Computed values

- rhombohedral Ti<sub>5</sub>C<sub>4</sub>O (space group R-3m), neutral v<sub>C</sub> (site 1 of 2), 40-atom cell: PBEsol density of states within about 0.4 eV of the Fermi level 0.340 states/eV per atom
- Ti4Mo5 (space group Fmmm): WC density of states within about 0.4 eV of the Fermi level 1.224 states/eV per atom
- elpasolite Rb2NaHoF6, K substituting for Rb, 1 in 6: r2SCAN (remark: doubtful: the cell isn't fully relaxed) net spin moment of the cell 12 μB, largest spin moment on one atom 3.929 μB
- trigonal Zn<sub>3</sub>AuRhIrZr<sub>3</sub> (space group P3), neutral Rh<sub>Zr</sub>, 27-atom cell, from the pure elements: r²SCAN+SOC (remark: doubtful: it includes the strain energy of another functional's geometry) formation energy 1.7 eV
- trigonal MoNb<sub>2</sub>CN<sub>2</sub> (space group P3m1), Pb<sub>Nb</sub> (next to 3 C and 3 N), 1 in 8: HSEsol+SOC density of states within about 0.4 eV of the Fermi level 0.118 states/eV per atom
- monoclinic ordered CdS<sub>0.75</sub>Te<sub>0.25</sub> (space group Cm): PET-MAD-S 1.6 (machine-learned potential) formation energy -0.7 eV per atom
- tetragonal Zn<sub>2</sub>Pd<sub>9</sub>Hf (space group P4/mmm), Mg<sub>Zn</sub>, 1 in 4: r2SCAN density of states within about 0.4 eV of the Fermi level 0.748 states/eV per atom
- orthorhombic Ag<sub>2</sub>GeS<sub>2</sub>Te (space group Imm2), (010)-oriented surface, 17.8 Å film: PBEsol (remark: doubtful: the gap is so narrow that the bands may be crossed or inverted) calculated band gap 0.1 eV
- trigonal Zn<sub>2</sub>Cd<sub>3</sub>MgS<sub>6</sub> (space group P31m), (10-10)-oriented surface, 12.0 Å film: r2SCAN electron affinity 3.9 eV
- RbK2LaI6 (space group R3), neutral K vacancy (site 1 of 2), 30-atom cell, from the pure elements: PBEsol formation energy 4.2 eV
- PdPt3S4 (space group P42/m), neutral S vacancy, 32-atom cell, from the pure elements: HSE06 (remark: doubtful: it includes the strain energy of another functional's geometry) formation energy 4.0 eV
- YSb4Te7 (space group P-3m1), Nb substituting for Sb (6-fold site), 1 in 12: PBEsol (remark: doubtful: it includes the strain energy of another functional's geometry) substitution energy 0.7 eV
- hexagonal InKO<sub>2</sub> (space group P6<sub>3</sub>/mmc), (11-20)-oriented surface, 6.6 Å film: r²SCAN+D4 ionization potential 4.5 eV
- tetragonal ZnHgMg<sub>2</sub>S<sub>4</sub> (space group I-42m), (100)-oriented surface, 8.5 Å film: HISS+SOC calculated smallest direct gap 3.028 eV
- alpha-dimagnesium tricarbide, Ni<sub>C</sub> (2-fold site), 1 in 24: PBEsol substitution energy 3.4 eV
- V3Ru (space group Cmcm), (001) surface, 10.4 Å film: r2SCAN calculated band gap 0.0 eV
- trigonal Cu<sub>4</sub>AgNi (space group P-3m1), (10-10)-oriented surface, 4.5 Å film: HSE06 net magnetic moment 0.2 μB per atom
- Zr3HfTi2Ge2P (space group Amm2): PET-OMAD-S (machine-learned potential) shear modulus (Hill average) 74.86 GPa, Young's modulus (Hill average) 188.3 GPa, highest zone-centre vibration of the computed cell 410.4 cm⁻¹, energy of mixing from Zr3Ti3Ge2P and Zr3Hf3Ge2P in the P-62m structure 7.223 meV/atom, Poisson's ratio (Hill average) 0.258, longitudinal speed of sound in a polycrystal 5.509 km/s
- Fe<sub>4</sub>MoTa, (10-10) slab, about 8 Å thick, with Ru for the outermost Fe: PBEsol mean distance to the nearest neighbour 2.419 Å, height between the outermost atoms 7.086 Å, distance from a replaced site to the nearest atom of the rest of the film 2.424 Å
- tetragonal Fe<sub>2</sub>CaSiP (space group I4mm), (100)-oriented surface, 5.8 Å film: PBEsol mean distance to the nearest neighbour 2.346 Å, distance between the film's outermost nuclei 4.074 Å, shortest distance between two atoms 2.142 Å
- cubic elemental iron (Fe) (space group Fm-3m), (111)-oriented surface, 5.9 Å film: r2SCAN (remark: doubtful) work function 4.8 eV [experimental value: Fe (bcc, Im-3m): work function = 4.81 eV (single crystal, (111) face, photoemission)]
- orthorhombic Hg<sub>4</sub>MgSeTe<sub>4</sub> (space group Imm2), (010)-oriented surface, 6.8 Å film: HSE06 (remark: doubtful: it includes the strain energy of another functional's geometry) surface energy 0.2 J/m²
- BaAu2GaGe (space group P4/nmm), (100) surface, 4.6 Å film: PET-OMat-S (machine-learned potential) surface energy 0.5 J/m²
- rhombohedral ordered Mg<sub>0.8</sub>Zn<sub>0.2</sub>Se (space group R3m), (11-20)-oriented surface, 8.3 Å film: PBEsol calculated smallest direct gap 2.482 eV
- tetragonal MgFr<sub>2</sub>F<sub>4</sub> (space group I4/mmm), (100)-oriented surface, 8.4 Å film: PBEsol ionization potential 5.9 eV
- hexagonal NiIr<sub>3</sub> (space group P-6m2), (11-20)-oriented surface, 5.4 Å film: r2SCAN (remark: doubtful) net magnetic moment 0.2 μB per atom
- monoclinic CaOCl (space group C2/m), nanosheet, 2 layers: r²SCAN+D3(BJ)-ATM ionization potential 7.7 eV
- triclinic Mo<sub>3</sub>TaSe<sub>4</sub>Te<sub>4</sub> (space group P1), neutral Te<sub>i</sub>, 24-atom cell: HSE06 (remark: doubtful: the cells may differ in a second way, such as a distortion that only some of them made, so their differences needn't come from the stated change) density of states within about 0.4 eV of the Fermi level 0.171 states/eV per atom
- orthorhombic NiPd<sub>6</sub>Co<sub>2</sub> (space group Fmmm): HSE06 (remark: doubtful: the cells may be in different spin or electronic states, so their differences needn't come from the stated change) largest spin moment on one atom 2.419 μB
- Sc2InAlN4 (space group P4/mmm), (110) surface, 4.4 Å film: HSE06 calculated smallest direct gap 1.467 eV
- triclinic nickel(IV) fluoride (NiF<sub>4</sub>) (space group P-1): HSE06 calculated widest gap near the Fermi level 5.247 eV, calculated gap between filled and empty levels 5.247 eV, largest spin moment on one atom 1.792 μB
- orthorhombic Sn<sub>2</sub>RuY (space group Cmcm), (001)-oriented surface, 3.7 Å film: PBEsol work function 4.1 eV